Simulation summary

formula; space group; case; functional; remark; result
aqueous Si-O scission with HF2⁻ as the etching species (SiF3-OSiH3 cluster for SiO2); -; explicit solvation by 4 further H2O, 1 mol dm⁻³ etchant, by an associative mechanism; LC-ωPBE-D3(BJ)/SMD//B3LYP-D4; this method missed its lab check; "free energy of the pre-reaction complex with respect to the isolated reactants at 25 °C 25.1 kJ mol⁻¹; G_rel of the Si–F bond-forming, H-transfer transition state TS1 (25 °C, zero at separated reactants) 31.3 kJ mol⁻¹; free energy of intermediate 1 (adduct) at 25 °C with respect to the separated reactants -19.8 kJ mol⁻¹; G(TS2) − G(separated reactants) at 25 °C (TS2: Si–F formation + 3 H transfers) 3.8 kJ mol⁻¹; Gibbs free energy of the second intermediate (adduct) relative to the separated reactants at 25 °C -41.7 kJ mol⁻¹; free energy of the third transition state (Si-O bond breaking) with respect to the isolated reactants at 25 °C -11.8 kJ mol⁻¹"
V_O + 2F defect close to the β-Ga2O3(-201)/amorphous Al2O3 interface; -; interface 1, 1.1 Å deep in β-Ga2O3; DFT-HSE06; "one site in one model; shallow levels aren't counted; includes a wider rearrangement of the stack"; "most stable charge state q with Fermi level at the valence-band maximum of β-Ga2O3 2 e; stable charge state q for EF at conduction-band minimum of β-Ga2O3 0.00 e"
water attack on cluster-modeled SiCN (Si(OH)3-N(CH3)SiH3) with Si-N bond rupture in aqueous solution; -; extra explicit H2O: 3, medium: pure water, mechanism: associative; r²SCAN-D4/SMD//B3LYP-D4; "this method missed its lab check; in ωB97M-V/SMD it lies below a neighboring minimum, so is no barrier from that side"; Gibbs energy of activation Δ‡G for TS1 measured from the isolated reactants (formation of the Si-O bond, 25 °C) 68.0 kJ mol⁻¹
the reaction RuCp2* → Ru(cyclo[CCHCHCHCH])(Cp)* + H* on Ru(10-15) precovered with 8.9 NH per nm²; -; 1.69 nm² cell; optB88-vdW//rev-vdW-DF2; the same calculation in rev-vdW-DF2 missed its lab check on clean surfaces' barriers; intrinsic activation energy of the surface step, from the adsorbed reactant 0.75 eV
4H-SiC; P63mc; Be on Si's site next to Cl on C's site, 4H polytype, charge +1, on the C site with 4 Si at 1.89 Å and the Si site with 4 C at 1.89 to 1.90 Å; DFT-r2SCAN; -; "mean Bader charge on 2 Si atoms at 3.5 Å from the defect centre 2.74 e; mean Bader charge on 2 Si atoms at 3.7 Å from the defect centre 2.73 e; mean Bader charge on 3 C atoms at 4.1 Å from the defect centre -2.73 e"
HCOOH(ads) → HCO(ads) + OH(ads) on Cp-precovered Ir(211) (1.6 (Cp) per nm²); -; cell cross-section 1.82 nm^2; harmonic transition-state theory on optB88-vdW//rev-vdW-DF2; "the same calculation in rev-vdW-DF2 missed its lab check on clean surfaces' barriers; any barrier to entering the layer is left out"; log10(reaction probability per collision from the gas) at 300 °C, site blocking by the layer ignored 0.0
boron nitride; -; lattice N atom given an initial recoil energy, hexagonal BN structure, atom with 3 B neighbours, 192 atoms at 0 K, lattice from r2SCAN+rVV10, recoil direction [1 -0.55 -0.45 -0.43] (45° from a bond), passing 0.6 Å from the N atom 5.0 Å along the path; r²SCAN molecular dynamics; -; "peak kinetic energy of the most energetic secondary recoil for a primary recoil of 11.9 eV 1.2 eV; peak kinetic energy of the most energetic secondary recoil for a primary recoil of 14.3 eV 1.3 eV; peak kinetic energy of the most energetic secondary recoil for a primary recoil of 17.2 eV 1.5 eV; peak kinetic energy of the most energetic secondary recoil for a primary recoil of 20.6 eV 1.7 eV; peak kinetic energy of the most energetic secondary recoil for a primary recoil of 22.6 eV 1.7 eV; peak kinetic energy of the most energetic secondary recoil for a primary recoil of 24.8 eV 1.8 eV"
ZrSiO4; I41/amd; interstitial Zn; r²SCAN with HSE06 band edges; "a lower state may be missing; a charge may not be stable; the host's gap may be too narrow"; "(+1/+2) thermodynamic transition level above the valence band edge 5.10 eV; (+1/+2) thermodynamic transition level below the conduction band edge 1.35 eV; (0/+1) thermodynamic transition level above the valence band edge 5.12 eV; (0/+1) thermodynamic transition level below the conduction band edge 1.33 eV"
reaction TiI4* + Si* → TiI3* + SiI* on Si/Ti-terminated C54-TiSi2(131) (axes a < b < c); -; -; harmonic transition-state theory on RPBE//rev-vdW-DF2; a lower path, on which other bonds change too, may exist; "log10 of the forward rate constant in site⁻¹ s⁻¹ at 200 °C and unit coverages -1.9; log10 of the forward rate constant in site⁻¹ s⁻¹ at 300 °C and unit coverages 0.6; log10 of the forward rate constant in site⁻¹ s⁻¹ at 400 °C and unit coverages 2.4; log₁₀(k_−1/s⁻¹), reverse step, per site with θ = 1 for each reacting adsorbate, T = 300 °C -2.5"
ZrI adsorbed on Al-terminated D023-ZrAl3(110); -; -; rev-vdW-DF2; -; "q_ads (Bader) 0.47 e; ΔΦ_ads at an area of 1.47 nm² per adsorbate 0.54 eV; upper end of the adsorbate's harmonic vibrational spectrum 246 cm^-1"
(01-12) surface of α-AlF3 at its pentacoordinate site; -; ligand transfer F* + SiBr4 → Br* + SiFBr3, which hands Br to a top Al atom (originally bonded to 5 F), 1.92 nm^2 surface supercell; transition-state theory on rev-vdW-DF2//r²SCAN+rVV10; "r2SCAN+rVV10 missed its lab check on barriers; the products lie above the transition state"; "log10 of the pseudo-first-order rate constant in s⁻¹ per free site, from the gas at 1 Torr and 150 °C 1.2; log10 of the pseudo-first-order rate constant in s⁻¹ per free site, from the gas at 1 Torr and 250 °C 0.9; log10 of the pseudo-first-order rate constant in s⁻¹ per free site, from the gas at 1 Torr and 350 °C 0.8; log10 of the surface reaction rate constant in s⁻¹ at 150 °C, from the adsorbed state 9.4; log10 of the surface reaction rate constant in s⁻¹ at 250 °C, from the adsorbed state 10.0; log10 of the surface reaction rate constant in s⁻¹ at 350 °C, from the adsorbed state 10.4"
amorphous indium gallium zinc oxide with an atomic ratio of In:Ga:Zn = 3:1:1; -; "Ga atom (bonded to 4 O; 3.31 Å from the defect) at an O vacancy holding two H (charge +2; as one H on metal and a hydroxyl; the missing O was bonded to 2 In and 1 Ga; nearest metals Ga at 1.7 Å, In at 2.3 Å, In at 2.9 Å, In at 3.3 Å and Zn at 3.4 Å)"; HSE06 on r²SCAN geometries; "such values missed their lab check; a learned potential made the glass; includes a lasting rearrangement of the glass"; nuclear quadrupole coupling constant C_Q of ⁷¹Ga -17.2 MHz